{"formula": "titanium niobium aluminum carbide (Ti3NbAl2C2)", "sg": "P3m1", "case": "neutral vacant Ti site (Va_Ti) (site 2 of 3), calculated in a cell of 32 atoms", "xc": "r2SCAN", "mean outward shift of the defect site's first shell of neighbours [Å]": 0.090, "largest shift of a host atom [Å]": 0.091}
{"formula": "La-Pd-In-Sn compound La2Pd3InSn4", "sg": "P-4m2", "case": "neutral vacant Sn site (Va_Sn) (site 2 of 3), 30-atom simulation cell, with respect to the elemental phases", "xc": "HSE06", "remark": "doubtful: it includes the strain energy of another functional's geometry", "defect formation energy [eV]": 2.0}
{"formula": "Ta-Nb compound TaNb2", "case": "slab cut parallel to the (001) plane, ~10 Å thick", "xc": "PBEsol+SOC", "density of states within about 0.2 eV of the Fermi level [states/eV per atom]": 1.075}
{"formula": "cadmium tin tungsten oxide (Cd3Sn3WO12)", "sg": "R3", "case": "neutral native O interstitial (O_i), 38-atom simulation cell, with respect to the elemental phases", "xc": "optB86b-vdW", "remark": "doubtful: it includes the strain energy of another functional's geometry", "defect formation energy [eV]": 1.2}
{"formula": "Pd-In compound Pd7In3", "sg": "C2/m", "xc": "PBEsol", "remark": "doubtful: it relaxed to a cell whose proportions differ from the given one's by over 8%", "density of states within about 0.4 eV of the Fermi level [states/eV per atom]": 0.355}
{"formula": "scandium zirconium selenide (ScZrSe)", "sg": "P4/nmm", "xc": "r2SCAN", "volume [Å³/atom]": 22}
{"formula": "aluminum gallium selenide (AlGaSe3)", "sg": "Cc", "xc": "r2SCAN", "volume [Å³/atom]": 28}
{"formula": "LuTeH", "sg": "P-6m2", "xc": "vdW-DF-cx", "bulk modulus [GPa]": 73}
{"formula": "nickel boride (NiB)", "sg": "C2/c", "xc": "PBEsol", "density of states within about 0.4 eV of the Fermi level [states/eV per atom]": 0.473}
{"formula": "yttrium iridium gallium silicide (YIr2GaSi)", "sg": "P4/nmm", "xc": "r2SCAN", "volume [Å³/atom]": 17}
{"formula": "Ta-Mo-Ir compound Ta4Mo3Ir", "sg": "Pmmm", "case": "neutral vacant Ir site (Va_Ir), 32-atom simulation cell, with respect to the elemental phases", "xc": "MACE-MPA-0 (machine-learned potential)", "defect formation energy [eV]": 3.4}
{"formula": "lead oxide (Pb3O4)", "sg": "Pbam", "case": "Ga replacing Pb (Ga_Pb) (site 2 of 2), site fraction 1/12", "xc": "PBEsol", "substitution energy [eV]": -0.2}
{"formula": "Au-Ag compound Au2Ag", "sg": "I4/mmm", "xc": "r2SCAN", "energy of formation [eV/atom]": -0.1}
{"formula": "Mg-Ni-Al compound Mg2NiAl3", "sg": "P63/mmc", "xc": "revTPSS", "density of states within about 0.4 eV of the Fermi level [states/eV per atom]": 0.327}
{"formula": "Ta-Pd-Au compound Ta2Pd9Au", "sg": "P4/mmm", "case": "neutral vacant Ta site (Va_Ta), calculated in a cell of 24 atoms", "xc": "r2SCAN", "mean outward shift of the defect site's first shell of neighbours [Å]": -0.003, "largest shift of a host atom [Å]": 0.170}
{"formula": "Mg2GeO4", "sg": "Fddd", "case": "neutral vacant Mg site (Va_Mg), 28-atom simulation cell, with respect to the elemental phases", "xc": "PBEsol", "defect formation energy [eV]": 8.6}